First-principles data

Within DFT (PBEsol), As on the In site in rhombohedral GaInO$_4$Zn [R3m, rhombohedral] (ordered model, charge q = 0) is found to have an As–O interatomic distance (2 closest O neighbours) of 2.12 Å, a harmonic arsenic–oxygen stretch constant for the 2 closest oxygen atoms of 0.4 eV/Å², a d(As–O) for the 3rd nearest O atom of 2.14 Å, an As–O bond-stretching force constant k (3rd closest O atom) of 0.2 eV/Å², a separation between arsenic and its 4th closest neighboring oxygen atom of 2.17 Å and a bond-stretching force constant k between As and its 4th closest O atom of -0.1 eV/Å².
the aqueous cleavage of the Ti-O bond of Ti(OH)2F-OTi(OH)3 (a cluster model of TiO2) by H3PO4 (3 further explicit waters, etchant at 1 mol/L, an alternative to the lowest path found, a path on which the metal first binds the new group) was studied in r2SCAN-D4/SMD//B3LYP-D4 (remark: this method missed its lab check; rough, as a constrained structure stands in for a saddle; the metal has fewer neighbors than in many solids, so may react far more easily than its film; the metal may hold too few waters; ωB97M-V's barriers on metals are below measured ones; forms with a further bridge, which can be much lower, were left out), where its ΔG‡ at 25 °C (maximum rise in G from the reactants or any prior minimum) equals 55.4 kJ mol⁻¹.
Within DD-PBE0 on r2SCAN geometries, an extra Ru atom in amorphous MgSiO3 (Fermi level at mid-gap) (remark: not checked against measurements; a learned potential made the glass) is found to have a stable charge state q of 1 e.
The reaction F* + SiMe3(NMe2) → NMe2* + SiMe3F (SiMe3(NMe2) = (dimethylamino)trimethylsilane) on amorphous Al2O3 with 7.2 F per nm² (1.11 nm² cell, gas at 10 Pa) was studied in transition-state theory on r2SCAN+rVV10 (remark: this method missed its lab check on sticking probabilities; one patch of a glass that a learned potential made; other bonds change too; the slab has a lower form), where its log₁₀ of the net reaction rate per surface site (s⁻¹) at 150 °C, side reactions ignored equals -9.5, its log₁₀ of the net reaction rate per surface site (s⁻¹) at 250 °C, side reactions ignored equals -4.7, its log₁₀ of the net reaction rate per surface site (s⁻¹) at 350 °C, side reactions ignored equals -3.1 and its log₁₀ of the net reaction rate per surface site (s⁻¹) at 450 °C, side reactions ignored equals -3.0.
Within DFT (r2SCAN), an O atom (bonded to 1 In and 2 Ga; 3.02 Å from the defect) at interstitial H (charge -1; as H on metal; nearest metals Ga at 1.6 Å, Ga at 2.5 Å, Zn at 2.8 Å, Zn at 2.9 Å and Zn at 3.4 Å) in amorphous mixed oxide of indium, gallium and zinc in the atomic proportions 1:3:2 (remark: such values missed their lab check; a learned potential made the glass; usually not the lowest form at this charge; includes a lasting rearrangement of the glass) is found to have a ¹⁷O NMR quadrupolar coupling parameter C_Q of 5.89 MHz and an electric field gradient asymmetry parameter of 0.15.
a free-standing Hf$_{0.5}$Zr$_{0.5}$O$_2$ slab (parent phase: polar orthorhombic Pca21, orientation: (010), cation layers: 2) (c as the polar axis, Hf and Zr alternating plane by plane, 2 O removed from each face of the 27 Å² slab cell with 2 F added for each one) was studied in one-shot HSE06 on r2SCAN+rVV10 orbitals and geometries (remark: not checked against measurements; it may have no barrier to the lower form; only metastable), where its surface energy σ (mean of both faces, relative to the crystal and free HF and H2O at 0 K) equals -0.89 J m-2 and its energy with respect to the bulk monoclinic (P21/c) phase and isolated HF and H$_2$O molecules at 0 K equals -668.5 meV per cation.
Within r2SCAN+rVV10, a free-standing (11-20) film of 10 cation layers cut from wurtzite (P63mc) ZnO (with 1 H2O taken up on each face per 29 Å² cell) (remark: this method missed its lab check) is found to have a surface energy σ (mean of both faces, relative to the crystal and free H2O at 0 K) of 0.56 J m-2 and a ΔE per adsorbed H$_2$O with respect to the clean film (negative when adsorption is favored) of -1.424 eV.
the reaction SiClOCH3* → CH3O* + SiCl* on Si-terminated NbSi2(10-12) was studied in harmonic transition-state theory on RPBE//rev-vdW-DF2 (remark: the barrier may be too low, as DFT didn't follow the whole path), where its log10(k$_f$/s⁻¹) at 200 °C equals 10.6, its log10(k$_f$/s⁻¹) at 300 °C equals 10.9, its log10(k$_f$/s⁻¹) at 400 °C equals 11.1 and its log10 of the reverse rate coefficient in s⁻¹ per surface site at 300 °C, for unit coverages of the reacting species equals 5.3.